Computed values

Calculations on SiI3N(CH3)2 adsorbed on Si-terminated tetragonal WSi2(112) with rev-vdW-DF2 (remark: this method missed its lab check) yield an adsorbate binding energy (negative = attractive) of -1.21 eV and a formation energy relative to CH4(g), NH3(g), SiH4(g), HI(g) and H2(g) of -1.87 eV.

Calculations on GeH4/AlN(10-10), clean surface (non-dissociative adsorption, θ = 1.08 nm⁻²) with HSE06-D3//r²SCAN+rVV10 (remark: not checked against measurements; at best metastable, as a reacted form is lower in r2SCAN+rVV10) yield an electronic adsorption energy ΔE_ads, exothermic negative of -0.70 eV.